Computed values

compound & space group & system & functional & remark & formation enthalpy [eV] \\
\hline
tetragonal ordered W$_{0.75}$Mo$_{0.25}$ & No. 123 & neutral tungsten on the molybdenum site, 32-atom cell, W-rich & PET-OMat-S (machine-learned potential) & - & 0.00 \\
orthorhombic Pd-Au compound PdAu$_{3}$ & No. 25 & neutral interstitial hydrogen, 32-atom cell, Pd-rich & PET-MAD-S 1.6 (machine-learned potential) & - & 0.16 \\
orthorhombic PbCd$_{3}$SeTe$_{3}$ & No. 25 & neutral lead vacancy defect, 32-atom cell, from the pure elements & PET-MAD-S 1.6 (machine-learned potential) & - & 1.75 \\
In3GaSe3S & - & neutral S-on-In antisite (next to 1 Ga and 3 Se) in a sheet, 32-atom cell, from the pure elements & r2SCAN & - & 2.62 \\
tetragonal Ga$_{2}$SSe$_{2}$ & No. 109 & neutral gallium self-interstitial, 50-atom cell, from the pure elements & LDA & doubtful: it includes the strain energy of another functional's geometry & 1.16 \\
Ti2MoAl5 & P4/mmm & neutral Mo vacancy, 32-atom cell, from the pure elements & TM & doubtful: it includes the strain energy of another functional's geometry & 1.01 \\
Li3TaO4 & P2/c & neutral Li vacancy (site 4 of 6), 48-atom cell, from the pure elements & HSE06 & doubtful: it includes the strain energy of another functional's geometry & 5.32 \\
cubic Sr-Y-Ir compound SrYIr$_{4}$ & No. 216 & neutral iridium on the yttrium site, 24-atom cell, from the pure elements & r2SCAN & - & 4.87 \\